Calculated properties

We ran rev-vdW-DF2 on an ordered monolayer of the phosphonic acid C10H6F17O3P (R-PO(OH)2 → RPO3H* + H*, R = 1H,1H,2H,2H-perfluorodecyl, H* on a surface anion) on uncovered (110) surface of GeO2 with the rutile structure (molecules packed at 3.74 per nm², 2 to a cell) (remark: this kind of calculation missed its lab check; sensitive to the slab's thickness; a proton has passed between the heads, so the equation gives their average form) and found that its ML thickness (top atom of uncoated substrate to top atom of film, leaving out H) is 14.6 Å. When I-covered ZrN(100) at a coverage of 1.2 I atoms/nm², starting from the clean surface (0.84 nm² surface cell) is calculated with rev-vdW-DF2//r²SCAN+rVV10, the work function is 4.10 eV and the ΔWF vs. unmodified surface is 1.38 eV. We ran binary-encounter-Bethe (BEB) theory on G0W0 levels//ωB97X-D3(BJ) on gaseous SiMe(OH) (name: hydroxo(methyl)silicon) (remark: not checked against measurements) and found that its electron kinetic energy at the ionisation cross-section peak (E_peak) is 70 eV. We ran rev-vdW-DF2 on r²SCAN+rVV10 geometries on a single Re atom on free-standing graphene with a divacancy, 4 rim atoms replaced by N and O in turn (remark: the same calculation in r2SCAN+rVV10 missed its lab check; a lower state that displaces an atom of the sheet isn't counted) and found that its −ΔE_ads at the most stable site, relative to the free atom is 4.24 eV and its energy of the lowest-energy site referenced to the adatom on the pristine sheet is -4.19 eV. When a 2-atom Pd cluster on bare wurtzite ZnO(10-10) (lowest form found, unreacted with the surface) is calculated with r²SCAN+rVV10 (remark: this method missed its lab check; this method wrongly makes the bulk metal magnetic), the formation energy per metal atom (reference: bulk metal) is 1.87 eV. When Ti substituting for Si close to the interface of SiO2 with the polar 4H-SiC surfaces (1.3 Å into the amorphous SiO2 from interface 2, the C face, (000-1), of 4H-SiC against SiO2, at a site bonded to 1 C + 3 O) is calculated with TASK (remark: one site in one model; one charge is only metastable; the same calculation in HSE06 missed its lab check), the (0/-1) charge transition level above the VBM of 4H-SiC is 3.33 eV. We ran PBEsol on HSE06 geometries on Si on C's site next to Si on C's site in 4H-SiC (P63mc) (4H polytype, charge +1, spin 1/2, on the hexagonal site of C and the hexagonal site of C, about Cs symmetry, nucleus: C with 4 Si at 1.81 to 1.91 Å, 3.23 Å from the atom with the most spin) and found that its A_iso(¹³C) is -0.13 MHz, its b(¹³C) (where A∥ = a + 2b) is 2.36 MHz and its ∫(ρ↑ − ρ↓) dV over the atom's Voronoi cell is 0.020 electrons. When a C atom (in CO; bonded to O, and to 3 Pt of the surface; one of 2 alike) of the adsorbed product of the step W(CO)5* → W(CO)4* + CO* (earlier: W(CO)6 dissociates at its bond to CO) on adsorbate-free Pt (111) facet (θ = 0.94 nm⁻²) is calculated with r²SCAN on r²SCAN+rVV10 geometries (remark: the program warned about the relaxation's electronic state; the product may have lower forms), the ground-state QTAIM charge of C is 0.88 e, the Q_Bader of C (final state, incl. core-hole charge) is 0.14 e, the Bader electron gain ΔN of the adsorbate in response to core ionization (overestimates the transferred charge) is 1.19 and the difference between the highest and lowest initial-state C 1s shifts of like atoms is 0.07 eV. We ran rev-vdW-DF2 on an ordered monolayer of the alkyne C8H6 (R-C≡CH → RCC* + ½ H2, R = phenyl) on Cu(100) (clean surface) (molecules packed at 5.26 per nm², 2 to a cell) and found that its mean number of surface anchoring bonds is 5 per molecule and its mean bonding distance between carbon in the molecule and copper in the surface is 2.08 Å. We ran B2GP-PLYP-D3(BJ)//ωB97X-D3(BJ) on the gas-phase dissociative electron attachment e⁻ + SbH2(OSiMe3) → SbH2⁻ + OSiMe3 (remark: not checked against measurements) and found that its thermochemical onset at 0 K is 2.25 eV. We ran r2SCAN on the 12 O atoms (those within 4 Å of the defect) at an O vacancy (charge 0; the missing O was bonded to 2 In and 1 Ga; nearest metals In at 1.7 Å, In at 1.9 Å, Ga at 2.6 Å, Ga at 3.1 Å and Ga at 3.4 Å) in amorphous 3:2:1 indium-gallium-zinc oxide (remark: not checked against measurements; a learned potential made the glass) and found that its initial-state contribution to the mean oxygen 1s binding-energy shift from the same atoms in the absence of the defect is -0.08 eV. When the Sn-H pair (Sn_Ge–H_i) in germanium-I (at the measured lattice, charge 0, spin 1/2, about C3v symmetry, nucleus: Ge with 1 H at 1.64 Å, 3 Ge at 2.45 Å and 1 Sn at 2.84 Å, 2.84 Å from the atom with the most spin) is calculated with HSE06 (remark: this charge is never the stable one; sensitive to the k-mesh; rough, as it's sensitive to the k-mesh; the isotropic part lacks core polarization), the isotropic ⁷³Ge hyperfine constant is 11.3 MHz and the anisotropic ⁷³Ge hyperfine coupling constant b (A∥ = a + 2b) is 1.30 MHz. When the removal of one surface atom as SiF2(g) on Si(111) slab with F surface coverage of 3.9 atoms per square nanometre, built from the bare (2×2) surface with adatoms and rest atoms (1.53 nm² surface cell) is calculated with RPBE//r²SCAN+rVV10 (remark: not checked against measurements; an upper bound), the energy of removal at the most favourable site found, using surface ligands where any are needed is 3.12 eV. We ran r2SCAN on the Y-N pair (Y_Al–N_i) in 2H-aluminum nitride (in the q = -3 charge state) (remark: such values missed their lab check, which had only other elements) and found that its initial-state ΔEB(Al 2p) w.r.t. perfect crystal (avg. of 3 atoms at r = 2.3 Å from defect center, lower-valued of 2 site types at this r) is -1.60 eV, its initial-state chemical shift of the aluminum 2p binding energy, referenced to the perfect lattice, for the atom with the higher value of 2 distinct kinds lying 2.3 Å from the centre of the defect is -1.53 eV, its ΔEB(Al 2p) w.r.t. perfect bulk (initial-state approx., 1 atom, 3.1 Å from defect center) is -1.51 eV, its ΔEB(Al 2p) w.r.t. perfect bulk (initial-state approx., 1 atom, 3.4 Å from defect center) is -1.34 eV and its Al 2p core-electron binding energy shift ΔCEBE referenced to defect-free bulk (initial-state model, mean of 2 atoms at a distance of 4.7 Å from the defect centre) is -1.94 eV. When substitutional S on the O site (S_O) in monoclinic zirconia (charge +3, spin 1/2, on the O site with 3 Zr at a mean 2.09 Å, about C1 symmetry, nucleus: O with 3 Zr at 2.11 to 2.27 Å and 1 S at 2.20 Å, 2.2 Å from the atom with the most spin) is calculated with HSE06 (remark: this charge is never the stable one), the a_iso(¹⁷O) is -29.1 MHz, the electron–nuclear dipolar coupling constant T for ¹⁷O (A∥ = A_iso + 2T) is -21.2 MHz, the oxygen-17 quadrupole coupling constant (QCC) is -3.28 MHz, the quadrupole asymmetry parameter is 0.67, the ∫(ρ↑ − ρ↓) dV over the atom's Voronoi cell is 0.127 electrons and the PAW-sphere s spin population of the atom is 0.004 electrons. We ran PBEsol on the band of the Hf-O stretch of O bonded to Al and Hf (mixed with the Al-O stretch of O bonded to Al and Hf; one mode per cell) at the reacting site after the step Al-O-H* + HfCl4 → Al-O-HfCl3* + HCl (earlier: AlMe3 monomer binds at O-H and loses Me as CH4, then H2O replaces the grafted group's Me with OH, releasing CH4 (twice)) on α-cristobalite SiO2(101) with 4.9 single silanols per nm² (1.6 nm² cell) (remark: not checked against measurements; the product may have lower forms) and found that its out-of-plane IR intensity per cell is 61 km/mol. We ran r2SCAN on Mg substituting for Al at the Σ3 (111)[1-10] symmetric tilt grain boundary in CsCl-type NiAl (segregant areal density 1.76 nm^-2) (remark: not checked against measurements) and found that its segregation energy from the same sort of site in bulk NiAl (negative if bound) at the most stable site is -0.33 eV. We ran r²SCAN+rVV10//rev-vdW-DF2 on Al(N(CH3)2)2(Me-AMD) adsorbed on the Al/Co-terminated CoAl(110) surface (Me-amd: N,N'-dimethylacetamidinate) (remark: the same calculation in rev-vdW-DF2 missed its lab check on binding energies; the slab's lower magnetic state isn't used) and found that its adsorption Gibbs free energy ΔG_ads(T, p) at T = 400 °C and p = 10 Pa, harmonic approximation is 0.04 eV. When gaseous Cu(nacnac)(OH2) (name: aqua(N,N'-dimethyl-2,4-pentanediiminato)copper) is calculated with B2GP-PLYP-D3(BJ)//ωB97X-D3(BJ) (remark: not checked against measurements; spin-contaminated; a structure keeps a stray imaginary mode), the adiabatic ionization energy (AIE) is 6.23 eV. When Mn at an interstitial site (Mn_i) in cubic strontium titanate (Pm-3m) is calculated with DD-RSH-CAM (remark: this charge state isn't settled), the nearest-neighbour Mn–O distance, charge state +7 is 1.80 Å, the nearest-neighbour Mn–O distance, charge state +3 is 1.84 Å, the nearest-neighbour Mn–O distance, charge state +2 is 1.88 Å and the nearest-neighbour Mn–O distance, charge state +1 is 1.88 Å. We ran RPBE//rev-vdW-DF2 on IrCp(CO)2 adsorbed on Ir(211) precovered with 1.6 (Cp) per nm² (surface cell area 1.82 nm²) (remark: the same calculation in rev-vdW-DF2 missed its lab check on clean surfaces; an adsorbate's ring lies on the surface, and has nearly left its metal; a pose with a barely broken bond is lower; an adsorbed state may be short-lived; it may split as it lands) and found that its change in E_ads with respect to the pristine surface (positive = less strongly bound) is 0.51 eV. When C-site N at the (111) ISF in carbon (C) (Fd-3m) (in the q = +1 charge state) is calculated with r²SCAN (VASP), the Q_Bader(N), site nearest the fault plane is -0.9 e, the d_min(N–C) at the site closest to the fault plane is 1.559 Å, the off-center displacement of N at the site closest to the fault plane is 0.00 Å, the QTAIM charge of N at a site remote from the fault is -0.9 e, the shortest N–C bond length far from the fault is 1.558 Å and the off-center displacement of N far from the fault is 0.00 Å. We ran DD-PBE0 on HSE06 geometries on the Y-H pair (Y_La–H_i) in A-type lanthanum oxide (charge 0, spin 1/2, about Cs symmetry, nucleus: La with 7 O at 2.35 to 2.74 Å, 4.81 Å from the atom with the most spin, mean of 2 alike) (remark: this charge is never the stable one; the isotropic part lacks core polarization) and found that its ¹³⁹La isotropic hyperfine coupling constant is 22.6 MHz and its anisotropic ¹³⁹La hyperfine coupling constant b (A∥ = a + 2b) is 3.68 MHz. When the gas-phase ion-pair formation e⁻ + MoF5(SMe) → MoF5⁻ + SMe⁺ (rearranged) + e⁻ is calculated with PBE0-D3(BJ)//ωB97X-D3(BJ) (remark: not checked against measurements), the thermochemical onset at 0 K is 6.16 eV.